Q: What does r²SCAN on r²SCAN+rVV10 geometries give for a Mo atom (in MoO2; bonded to 2 O, and to 3 O of the surface) of the adsorbed product of the step O-H* + O-MoO2Cl* → (O)2MoO2* + HCl (earlier: MoO2Cl2 binds at O-H and loses Cl as HCl) on (001)-oriented monoclinic HfO2 after surface hydroxylation (7.6 × 10¹⁴ OH/cm² in bridging sites) (θ = 0.95 nm⁻²) (remark: the product may have lower forms; less sure, as electrons probably drifted into a level that the hole pulls down)?
A: The Bader charge of Mo (with the core hole, counting its charge) is 2.40 e and the adsorbate's gain of Bader electrons with the core hole (which overstates the charge transfer) is 0.76.

Q: What does r2SCAN give for an extra Mo atom in amorphous CaMgSi2O6 (charge +1, mean over cells' lowest sites) (remark: a learned potential made the glass)?
A: The Bader charge of Mo is 1.46 e and the net spin moment is 3 μB.

Q: What does r²SCAN on r²SCAN+rVV10 geometries give for a surface Mo atom (bonded to 10 Mo, and to Cl of the adsorbate; level with the adsorbate-free surface's top heavy atom; one of 4 alike) beside reacted AlMeCl2 (split into CH3Al (on Mo) and 2 × Cl (on Mo)) on bare Mo(110) surface (θ = 0.89 nm⁻²) (remark: other products may be lower)?
A: The Bader charge of Mo (ground state) is 0.10 e, the Bader charge of Mo (with the core hole, counting its charge) is -0.32 e and the range of the initial-state Mo 3d5/2 shifts over the like atoms (highest less lowest) is 0.07 eV.

Task: estimate the r²SCAN on r²SCAN+rVV10 geometries result for a Mo atom (in Cl4Mo; bonded to 4 Cl, and to 4 Pd of the surface) of the adsorbed product of the step MoCl5 → MoCl4* + Cl* on bare Pd(111) (coverage 0.95 per nm²) (remark: may be in another magnetic state; the product may have lower forms).
Answer: Bader charge of Mo (ground state) 1.51 e and local spin moment of Mo (ground state) -0.01 μB

Q: What does r2SCAN give for Mo diffusing by the vacancy mechanism in Ir1 O2 [P42/mnm] (substituting for Ir, as a complex with a vacant Ir site)?
A: The Bader charge of Mo (in the lowest state) is 2.72 e, the magnetic moment of Mo (in the lowest state) is 0 μB, the relaxation volume (in the lowest state) is -0.6 Å³ and the shortest Mo-O distance (in the lowest state) is 1.77 Å.